DFT results

Calculations on a two-dimensional structure of FeSe (+1.5% biaxial strain in its plane) with GGA-PBEsol (remark: doubtful) yield a wavenumber of the lowest-lying optical phonon at the Brillouin zone centre (negative if imaginary) of 149.1 1/cm. Calculations on Sn3SeTe2 [P-3m1] with PET-OMAD-S (machine-learned potential) yield a wavenumber of the lowest-lying optical phonon at the Brillouin zone centre (negative if imaginary) of 28.84 1/cm. With rVV10, we obtain for MoSTe [R3m] (+2% uniaxial strain along [1-100]) a wavenumber of the lowest-lying optical phonon at the Brillouin zone centre (negative if imaginary) of 151.7 1/cm. Calculations on Ge3Si5 [Cmm2] with r²SCAN yield a wavenumber of the lowest-lying optical phonon at the Brillouin zone centre (negative if imaginary) of 99.38 1/cm. With GGA-PBEsol, we obtain for hexagonal Na3P [P63/mmc] (on the lattice of Na3As) a wavenumber of the lowest-lying optical phonon at the Brillouin zone centre (negative if imaginary) of 79.94 1/cm. Calculations on a sheet of ZrSSe with GFN1-xTB (tight binding) yield a wavenumber of the lowest-lying optical phonon at the Brillouin zone centre (negative if imaginary) of 120.5 1/cm. Calculations on Al3PAsSb [P3m1] with GGA-PBEsol yield a wavenumber of the lowest-lying optical phonon at the Brillouin zone centre (negative if imaginary) of 52.70 1/cm. With GFN1-xTB (tight binding), we obtain for Ga8As7P [P3m1] (-0.8% biaxial strain in the (0001) plane) a wavenumber of the lowest-lying optical phonon at the Brillouin zone centre (negative if imaginary) of 25.71 1/cm. With GGA-PBEsol, we obtain for W2MoSi6 [C222] (-1% biaxial strain in the (001) plane) a wavenumber of the lowest-lying optical phonon at the Brillouin zone centre (negative if imaginary) of 156.2 1/cm. With SevenNet-l3i5 (machine-learned potential), we obtain for CdInAlO4 [Imma] a wavenumber of the lowest-lying optical phonon at the Brillouin zone centre (negative if imaginary) of 99.43 1/cm. With PET-OMat-S (machine-learned potential), we obtain for TiNbRu4Al2 [Pmm2] a wavenumber of the lowest-lying optical phonon at the Brillouin zone centre (negative if imaginary) of 114.3 1/cm. Calculations on a two-dimensional structure of SnPtSe4 (+2.4% uniaxial strain in its plane, at right angles to a shortest lattice vector, other dimensions held) with PET-OMAD-S+D3(BJ) (machine-learned potential) yield a wavenumber of the lowest-lying optical phonon at the Brillouin zone centre (negative if imaginary) of 73.94 1/cm. Calculations on argutite (GeO2) (+2.4% biaxial strain in the (001) plane) with r²SCAN yield a wavenumber of the lowest-lying optical phonon at the Brillouin zone centre (negative if imaginary) of 175.3 1/cm. With PET-MAD-S 1.6 (machine-learned potential), we obtain for MoRu2Al [Fm-3m] a wavenumber of the lowest-lying optical phonon at the Brillouin zone centre (negative if imaginary) of 134.0 1/cm. With PET-OMat-S (machine-learned potential), we obtain for La2ZnSiO6 [P4/mmm] a wavenumber of the lowest-lying optical phonon at the Brillouin zone centre (negative if imaginary) of -210.1 1/cm. Calculations on antifluorite Mg2Ge [Fm-3m] (on the lattice of Mg2Si) with PBE+D3(BJ) yield a wavenumber of the lowest-lying optical phonon at the Brillouin zone centre (negative if imaginary) of 237.2 1/cm.